First-principles data

## 4H-SiC(0001) surface with each topmost Si atom capped by one H atom, Si atom (in C3H9Si; bonded to 3 C, and to Si of the surface) of the adsorbed product of the step Si-H* + SiMe3(NMe2) → Si-SiMe3* + HNMe2, θ = 1.02 nm⁻²
r2SCAN ΔSCF on r2SCAN+rVV10 geometries results
remark: its lab check passed, but had no case like this; the product may have lower forms
core-level Si 2p3/2 binding energy (from the vacuum level of the adsorbate-free surface, calibrated to one measured line): 104.86 eV
core-level Si 2p3/2 binding-energy shift (relative to the substrate's own line): -0.77 eV
initial-state part of the Si 2p3/2 shift (relative to the substrate's own line): -1.18 eV
final-state (screening) part of the Si 2p3/2 shift (relative to the substrate's own line): 0.41 eV

## Zr2Al2O7 glass, reaction Al-O + NH3 → Al-NH2 + H-O of one molecule with one Al-O bond, at one 1.85 Å bond picked as typical, with the attacked Al bonded to 6 O, and the leaving O to 2 Al and 1 Zr at angles of 111° and 114° to the bond, in the product
r2SCAN+rVV10 results
remark: a learned potential made the glass; other bonds change too; the attacked bond doesn't fully break
Bader charge of the attacked Al: 2.51 e
Bader charge of the leaving O: -1.50 e
Bader charge of the molecule's N: -1.60 e
Bader charge of the transferred H: 0.64 e

## YAl3N4 (space group Cm), Ru-on-Al substitution, ordered-alloy cell, site 2a, N coordination number 4, mean interatomic distance to these N atoms 1.95 Å
r2SCAN meta-GGA results
distance from the Ru atom to its nearest neighbour, N (charge +3): 1.85 Å
displacement of the Ru atom from the lattice site (charge +3): 0.15 Å
distance from the Ru atom to its nearest neighbour, N (charge +2): 1.91 Å
displacement of the Ru atom from the lattice site (charge +2): 0.20 Å
distance from the Ru atom to its nearest neighbour, N (charge +1): 1.95 Å
displacement of the Ru atom from the lattice site (charge +1): 0.17 Å

## R-stacked bilayer WS2 sliding from the AbA BcB to the AbA CaC configuration, biaxially strained by +4%, stacking written from the bottom layer up, anion sites capitalized
r2SCAN+rVV10 results
remark: not checked against measurements
lattice constant (fixed at the lone layer's with this strain): 3.300 Å
change in the electrostatic potential step (vacuum above minus below): 130.8 mV
switchable 2D polarization (half the magnitude of the change in the vertical dipole per area): 0.579 pC/m
interlayer binding energy: 20.50 meV/Å²
sliding barrier: 16.09 meV per unit cell
sliding barrier per area: 1.706 meV/Å²

## layer of adsorbed CH on the Si-terminated IrSi(011) slab (axes labelled so that b < a < c), 1.57 nm² of surface per periodic cell
rev-vdW-DF2 results
remark: the surface itself rearranges; lies above a mixture of thinner and denser layers in rev-vdW-DF2
work function (2.5 per nm²): 4.67 eV
mean Bader charge per adsorbate (2.5 per nm²): -0.95 e
work function (5.1 per nm²): 4.43 eV
mean Bader charge per adsorbate (5.1 per nm²): -1.03 e

## reaction TaCl5(OH2)(g) + e⁻ → TaCl5⁻(g) + H2O⁺(g) + e⁻
r2SCAN-D4//ωB97X-D3(BJ) results
remark: not checked against measurements
thermochemical threshold energy at 0 K: 10.73 eV

## a-InGaZnO4 obtained at a quenching rate of 270 K ps⁻¹, Zn atom (bonded to 4 O; 3.62 Å from the defect) at an O vacancy (charge +2; the missing O was bonded to 2 In and 1 Zn; nearest metals Zn at 2.0 Å, In at 2.0 Å, In at 2.6 Å, Ga at 3.1 Å and Ga at 3.2 Å)
r2SCAN meta-GGA results
remark: not checked against measurements; a learned potential made the glass; without the cell's charged background, about 0.2 eV higher per unit of positive charge; with the core hole its sign may differ
initial-state Zn 1s binding-energy shift (relative to its element's mean in the defect-free film): 0.14 eV
initial-state Zn 1s binding-energy shift (relative to the same atom without the defect): 0.33 eV

## amorphous SiO2 with 4.1×10¹⁴ OH/cm², HfCl4 adsorbed, cell footprint 1.45 nm²
transition-state theory on optB88-vdW//r2SCAN+rVV10 results
remark: not checked against measurements; one patch of a glass that a learned potential made; the slab has a lower form
Arrhenius activation energy of molecular desorption (250 °C): 1.16 eV
log10 of the rate constant of molecular desorption in s⁻¹ (150 °C): 3.5
log10 of the rate constant of molecular desorption in s⁻¹ (250 °C): 6.2
log10 of the rate constant of molecular desorption in s⁻¹ (350 °C): 8.0
log10 of the rate constant of molecular desorption in s⁻¹ (450 °C): 9.3

## amorphous Al2O3 with 7.2 OH per nm², reaction O-H* + AlMe3 → O-AlMe2* + CH4 (AlMe3 = trimethylaluminium), 1.11 nm² cell
r2SCAN+rVV10 results
remark: this method missed its lab check on barriers; a lower path may exist; one patch of a glass that a learned potential made; the slab has a lower form
transition-state energy (relative to the separated reactants): -1.53 eV

## freestanding (011)-oriented ZrO2 thin film 5 cation layers thick, cut from the ferroelectric orthorhombic Pca2_1 phase, polar axis [001], no adsorbates
r2SCAN+rVV10 results
remark: the same calculation in HSE06 missed its lab check; it may have no barrier to the lower form; only metastable; the k-mesh can miss a band edge
ionisation energy (from the bulk band edge, polarization's positive face): 5.54 eV
ionisation energy (from the bulk band edge, polarization's negative face): 6.85 eV

## gas-phase reaction MgCl(NMe2) → MgCl + NMe2
a collision-limit estimate on PBE0-D3(BJ) results
remark: not checked against measurements
log10 of an upper bound on the high-pressure rate constant in s⁻¹ (200 °C): -9.9
log10 of an upper bound on the high-pressure rate constant in s⁻¹ (300 °C): -5.0
log10 of an upper bound on the high-pressure rate constant in s⁻¹ (400 °C): -1.6

## interstitial H in amorphous Ga2O3, charge -1, as a hydroxyl whose O is bonded to Ga at 1.78 Å, with the next O 1.67 Å from H
r2SCAN meta-GGA results
remark: a learned potential made the glass; this method's wavenumbers just missed their lab check
harmonic O-H stretch wavenumber: 3402 cm-1
O-H bond length: 0.978 Å
Bader charge of H: 0.62 e

## reaction SrF2(g) → SrF(g) + F(g)
PBE0-D3(BJ)//ωB97X-D3(BJ) results
remark: not checked against measurements
bond dissociation energy at 0 K: 5.72 eV

## two-atom system of uncharged Ir and Hg in free space, lowest electronic state found, head-on collision, vs. center-of-mass energy
scalar-relativistic CCSD(T) results
remark: not checked against measurements
distance of closest approach (at 300 eV): 1.035 Å

## an extra Cu atom in amorphous SiBCN with 8% H, charge +2, mean over cells' lowest sites
r2SCAN meta-GGA results
remark: the glass is a bond-switching model; the guest binds to a flaw of the glass in some cells; an electronic state is unsure
Bader charge of Cu: 0.53 e
net spin moment: 1 μB

## IrCl(CO)3* on Al/Ir-terminated IrAl(110)
detailed balance with unit sticking on r2SCAN+rVV10//rev-vdW-DF2 results
remark: the same calculation in rev-vdW-DF2 missed its lab check on binding energies; some starts fell apart, so it may be short-lived
log10 of the desorption rate constant in s⁻¹ (200 °C): -17.7
log10 of the desorption rate constant in s⁻¹ (300 °C): -11.4
log10 of the desorption rate constant in s⁻¹ (400 °C): -6.9